First-principles data

When the etch step (*Si)SiF3 → *SiF + SiF2(g) (SiF2 leaving; once the site has reacted with 2 HF) on Si(110), with one H on each top Si atom (1.25 nm² cell) is calculated with HSE06-D3(BJ)//r²SCAN+rVV10 with a CCSD(T) cluster correction (remark: not checked against measurements; may include the relief of strain in an etched pit), the reaction energy (to the adsorbed products, before desorption) is 0.62 eV. When the reaction Ti(CH3)2Cp2* → Ti(cyclo[CCHCHCHCH])(CH3)2(Cp)* + H* on N/Ti-terminated TiN(100) is calculated with RPBE//rev-vdW-DF2 (remark: this method puts whole depositions too far uphill), the reaction energy (each species adsorbed separately) is 1.71 eV. When CH3CH(ads) → CH3(ads) + CH(ads) on mixed-terminated (Si/Ti) Ti5Si3(0001) is calculated with optB88-vdW//rev-vdW-DF2 (remark: not checked against measurements; the program warned about an electronic state), the reaction energy (each species adsorbed separately) is -0.86 eV. When the dissociation of NiCl2* into NiCl* and Cl* on the Si-terminated NiSi2(111) surface precovered with 15.6 Si atoms/nm² (cell cross-section 1.15 nm^2) is calculated with r²SCAN+rVV10//rev-vdW-DF2 (remark: this method puts whole depositions too far uphill; an adsorbed state may be short-lived; it may split as it lands), the reaction energy (each species adsorbed separately) is -0.40 eV. We ran RPBE//r²SCAN+rVV10 on the etch step *NH2 + *NH → *N + NH3(g) (NH3 forming from NH2 and a neighbouring NH; once the site has reacted with 3 HBr) on GaN(10-10) (clean surface) (supercell cross-section 0.99 nm²) (remark: not checked against measurements; the initial surface may have a lower form) and found that its reaction energy (to the separated products) is 2.73 eV and its reaction energy (to the adsorbed products, before desorption) is 2.34 eV. We ran RPBE//rev-vdW-DF2 on the reaction NH3* + F* → NH2* + HF* on Al/Cu-terminated θ-CuAl2(101) (remark: not checked against measurements) and found that its reaction energy (each species adsorbed separately) is 1.21 eV. We ran RPBE//rev-vdW-DF2 on the cleavage of one Br atom from adsorbed ScBr2 to form ScBr* and Br* on the Sc/Si termination of ScSi(010) (axes chosen so that c < a < b) (remark: this method puts whole depositions too far uphill) and found that its reaction energy (each species adsorbed separately) is 0.68 eV. We ran r²SCAN+rVV10 on the etch step (*Si)3CH + F2(g) → (*Si)2CHF + *SiF (F2 breaking the C-Si back bond) on 4H-SiC(000-1), with one H on each top C atom (0.98 nm² cell) (remark: not checked against measurements; on the hexagonally stacked one of this polytype's two terraces) and found that its reaction energy (from the separated reactants to the product) is -2.19 eV.